Computed values

HfFe4P12 in Im-3 by r2SCAN → formation energy per atom -0.4 eV atom⁻¹
Au2Sn in P-3m1 by r2SCAN+rVV10 → formation energy per atom 0.0 eV atom⁻¹
La(NH2)I2 in Cmcm by r2SCAN+D4 → formation energy per atom -1.2 eV atom⁻¹
CAsOF7 in Cm by r2SCAN+rVV10 → formation energy per atom -2.0 eV atom⁻¹
Zr2GeO6 in Pbcn by r2SCAN → formation energy per atom -3.1 eV atom⁻¹
SrGa2O4 (strontium gallate) in C2 by r2SCAN → formation energy per atom -2.4 eV atom⁻¹
Cs5AlO4 in C2/c by r2SCAN → formation energy per atom -1.8 eV atom⁻¹
InPF6 in Pa-3 by r2SCAN+rVV10 → formation energy per atom -2.7 eV atom⁻¹
NiMn4N5 in R-3m by r2SCAN → formation energy per atom -0.4 eV atom⁻¹
Ce2O2Se (cerium oxyselenide) in Pnnm by r2SCAN → formation energy per atom -3.3 eV atom⁻¹
LiSc2O3 in C2/m by r2SCAN → formation energy per atom -3.2 eV atom⁻¹
ordered WSe1.5S0.5 in R3m by r2SCAN+rVV10 → formation energy per atom -0.7 eV atom⁻¹